Task: estimate the HSE06 hybrid DFT result for trigonal SrGaIrO6 in P312.
Answer: computed minimum direct band gap 0.82 eV

Task: estimate the HSE06 hybrid DFT result for monoclinic MgCdTeSe in Cc.
Answer: computed minimum direct band gap 2.34 eV, computed Eg^SOC 2.16 eV and computed lowest direct energy gap with spin–orbit effects 2.16 eV